{"formula": "Si", "case": "interstitial Sc, charge 0, spin 3/2, about Td symmetry, nucleus: Si with 4 Si at 2.32 to 2.45 Å and 1 Sc at 2.51 Å, 2.51 Å from the atom with the most spin, mean of 4 alike", "xc": "r²SCAN on HSE06 geometries", "remark": "the ground state is unsure; sensitive to the k-mesh; the isotropic part lacks core polarization", "isotropic ²⁹Si hyperfine coupling a [MHz]": -15.1, "axial ²⁹Si hyperfine coupling b (A∥ = a + 2b) [MHz]": -1.40}